Na3LiMo2O8·6H2O (space group R3c) / r²SCAN / elastic stiffness constant C11: 53.6 GPa / elastic stiffness constant C12: 20.4 GPa / elastic stiffness constant C13: 19.4 GPa / elastic stiffness constant C33: 56.6 GPa / elastic stiffness constant C44: 14.4 GPa / elastic stiffness constant C14: -2.4 GPa
rhombohedral Ag6TeO6 (space group R-3) / r²SCAN / elastic stiffness constant C11: 106 GPa / elastic stiffness constant C12: 53.0 GPa / elastic stiffness constant C13: 63.9 GPa / elastic stiffness constant C33: 68.0 GPa / elastic stiffness constant C44: 24.0 GPa / elastic stiffness constant C14: 17.2 GPa
monoclinic CdFe2Br8 (space group C2/m) / r²SCAN+U+rVV10 / elastic stiffness constant C46: -1.2 GPa
B2 YAu (space group Pm-3m) / r²SCAN / elastic stiffness constant C11: 140 GPa / elastic stiffness constant C12: 72.7 GPa / elastic stiffness constant C44: 35.4 GPa
orthorhombic Gd2TiO5 / r²SCAN / elastic stiffness constant C11: 207 GPa / elastic stiffness constant C12: 91.4 GPa / elastic stiffness constant C13: 79.2 GPa / elastic stiffness constant C22: 253 GPa / elastic stiffness constant C23: 103 GPa / elastic stiffness constant C33: 209 GPa
triclinic AgS2O7 (space group P-1) / r²SCAN / elastic stiffness constant C44: 14.4 GPa / elastic stiffness constant C55: 21.0 GPa / elastic stiffness constant C66: 11.8 GPa / elastic stiffness constant C14: 5.3 GPa / elastic stiffness constant C15: 1.7 GPa / elastic stiffness constant C16: -6.0 GPa
cubic YRu (space group Pm-3m) / r²SCAN / elastic stiffness constant C11: 218 GPa / elastic stiffness constant C12: 69.4 GPa / elastic stiffness constant C44: 38.5 GPa
triclinic Ag4HgCl7 (space group P-1) / r²SCAN+rVV10 / elastic stiffness constant C24: -3.3 GPa / elastic stiffness constant C25: 0.9 GPa / elastic stiffness constant C26: 1.9 GPa / elastic stiffness constant C34: 1.3 GPa / elastic stiffness constant C35: -1.0 GPa / elastic stiffness constant C36: 1.0 GPa
monoclinic La3SbO3 (space group C2/m) / r²SCAN / elastic stiffness constant C11: 124 GPa / elastic stiffness constant C12: 67.6 GPa / elastic stiffness constant C13: 56.1 GPa / elastic stiffness constant C22: 162 GPa / elastic stiffness constant C23: 67.7 GPa / elastic stiffness constant C33: 119 GPa
tetragonal Ca2LaAlO (space group P4/mmm) / r²SCAN / elastic stiffness constant C11: 105 GPa / elastic stiffness constant C12: 39.7 GPa / elastic stiffness constant C13: 33.3 GPa / elastic stiffness constant C33: 128 GPa / elastic stiffness constant C44: 46.7 GPa / elastic stiffness constant C66: 55.3 GPa
Ca5LaGa6 (space group Cmmm) / r²SCAN / elastic stiffness constant C11: 94.8 GPa / elastic stiffness constant C12: 6.7 GPa / elastic stiffness constant C13: 31.6 GPa / elastic stiffness constant C22: 94.3 GPa / elastic stiffness constant C23: 33.5 GPa / elastic stiffness constant C33: 65.9 GPa
NASICON-type BaTi4(PO4)6 / r²SCAN / elastic stiffness constant C11: 118 GPa / elastic stiffness constant C12: 9.5 GPa / elastic stiffness constant C13: 58.4 GPa / elastic stiffness constant C33: 192 GPa / elastic stiffness constant C44: 70.6 GPa / elastic stiffness constant C14: -10.3 GPa
tetragonal Ni8Bi8SI (space group P4) / r²SCAN (remark: elastically unstable) / elastic stiffness constant C11: 51.3 GPa / elastic stiffness constant C12: 12.6 GPa / elastic stiffness constant C13: 19.9 GPa / elastic stiffness constant C33: 100 GPa / elastic stiffness constant C44: 15.0 GPa / elastic stiffness constant C66: -2.3 GPa
La2FeAuC (space group P4/mmm) / r²SCAN / elastic stiffness constant C11: 161 GPa / elastic stiffness constant C12: 49.9 GPa / elastic stiffness constant C13: 35.8 GPa / elastic stiffness constant C33: 218 GPa / elastic stiffness constant C44: 25.6 GPa / elastic stiffness constant C66: 27.3 GPa
Y4Ti3O12 (space group P-1) / r²SCAN / elastic stiffness constant C24: 3.9 GPa / elastic stiffness constant C25: 8.4 GPa / elastic stiffness constant C26: -7.1 GPa / elastic stiffness constant C34: -5.8 GPa / elastic stiffness constant C35: 5.0 GPa / elastic stiffness constant C36: -1.1 GPa
tetragonal CaRh2Cu4 (space group I4/mmm) / r²SCAN / elastic stiffness constant C11: 186 GPa / elastic stiffness constant C12: 121 GPa / elastic stiffness constant C13: 95.6 GPa / elastic stiffness constant C33: 258 GPa / elastic stiffness constant C44: 46.8 GPa / elastic stiffness constant C66: 76.7 GPa
triclinic C26H40P2 (space group P-1) / r²SCAN+rVV10 / elastic stiffness constant C44: 5.9 GPa / elastic stiffness constant C55: 5.6 GPa / elastic stiffness constant C66: 5.9 GPa / elastic stiffness constant C14: -2.1 GPa / elastic stiffness constant C15: 1.9 GPa / elastic stiffness constant C16: -1.1 GPa
tetragonal FeGe2 (space group P42/mnm) / r²SCAN / elastic stiffness constant C11: 159 GPa / elastic stiffness constant C12: 125 GPa / elastic stiffness constant C13: 37.3 GPa / elastic stiffness constant C33: 185 GPa / elastic stiffness constant C44: 75.5 GPa / elastic stiffness constant C66: 174 GPa
monoclinic Ag6Si2O7 (space group C2/m) / r²SCAN (remark: elastically unstable) / elastic stiffness constant C11: 133 GPa / elastic stiffness constant C12: 70.0 GPa / elastic stiffness constant C13: 76.0 GPa / elastic stiffness constant C22: 118 GPa / elastic stiffness constant C23: 72.8 GPa / elastic stiffness constant C33: 96.4 GPa
Fe6Si (space group R-3m) / r²SCAN / elastic stiffness constant C11: 310 GPa / elastic stiffness constant C12: 117 GPa / elastic stiffness constant C13: 63.6 GPa / elastic stiffness constant C33: 372 GPa / elastic stiffness constant C44: 38.4 GPa / elastic stiffness constant C14: 39.0 GPa
triclinic Ag2S2O7 (space group P-1) / r²SCAN / elastic stiffness constant C24: -4.4 GPa / elastic stiffness constant C25: 5.2 GPa / elastic stiffness constant C26: -4.5 GPa / elastic stiffness constant C34: -7.1 GPa / elastic stiffness constant C35: 9.7 GPa / elastic stiffness constant C36: 0.7 GPa
HoNiAl4 (space group Cmcm) / r²SCAN / elastic stiffness constant C11: 193 GPa / elastic stiffness constant C12: 45.8 GPa / elastic stiffness constant C13: 80.1 GPa / elastic stiffness constant C22: 205 GPa / elastic stiffness constant C23: 60.5 GPa / elastic stiffness constant C33: 154 GPa
tetragonal LaYZn2As2O2 (space group P4mm) / r²SCAN / elastic stiffness constant C11: 182 GPa / elastic stiffness constant C12: 36.0 GPa / elastic stiffness constant C13: 43.6 GPa / elastic stiffness constant C33: 109 GPa / elastic stiffness constant C44: 16.9 GPa / elastic stiffness constant C66: 44.7 GPa
monoclinic KAuCl4 (space group P21/c) / r²SCAN+rVV10 / elastic stiffness constant C44: 5.3 GPa / elastic stiffness constant C55: 4.9 GPa / elastic stiffness constant C66: 8.3 GPa / elastic stiffness constant C15: -0.7 GPa / elastic stiffness constant C25: -0.8 GPa / elastic stiffness constant C35: 2.6 GPa
monoclinic Zr2CoPdZn (space group P21/m) / r²SCAN / elastic stiffness constant C44: 55.1 GPa / elastic stiffness constant C55: 37.2 GPa / elastic stiffness constant C66: 45.4 GPa / elastic stiffness constant C15: -12.4 GPa / elastic stiffness constant C25: 0.9 GPa / elastic stiffness constant C35: 16.0 GPa
trigonal Y4C (space group P-3m1) / r²SCAN (remark: elastically unstable) / elastic stiffness constant C11: 124 GPa / elastic stiffness constant C12: 34.5 GPa / elastic stiffness constant C13: 3.7 GPa / elastic stiffness constant C33: 107 GPa / elastic stiffness constant C44: -11.2 GPa / elastic stiffness constant C14: -0.9 GPa
cubic Ba2AlSbO6 (space group Fm-3m) / r²SCAN / elastic stiffness constant C11: 249 GPa / elastic stiffness constant C12: 125 GPa / elastic stiffness constant C44: 145 GPa
monoclinic Rb2Cu2Si8O19 (space group P21/m) / r²SCAN / elastic stiffness constant C46: -3.5 GPa
SrHgGeSe4 (space group Ama2) / r²SCAN+rVV10 / elastic stiffness constant C44: 25.2 GPa / elastic stiffness constant C55: 16.8 GPa / elastic stiffness constant C66: 12.0 GPa
orthorhombic ScNi5Si2 (space group Immm) / r²SCAN / elastic stiffness constant C44: 62.3 GPa / elastic stiffness constant C55: 128 GPa / elastic stiffness constant C66: 89.4 GPa
CaAg5In (space group I-4m2) / r²SCAN / elastic stiffness constant C11: 104 GPa / elastic stiffness constant C12: 68.4 GPa / elastic stiffness constant C13: 54.2 GPa / elastic stiffness constant C33: 136 GPa / elastic stiffness constant C44: 13.1 GPa / elastic stiffness constant C66: 30.7 GPa
hexagonal LiSmSn (space group P63mc) / r²SCAN / elastic stiffness constant C11: 114 GPa / elastic stiffness constant C12: 24.2 GPa / elastic stiffness constant C13: 30.1 GPa / elastic stiffness constant C33: 95.7 GPa / elastic stiffness constant C44: 49.9 GPa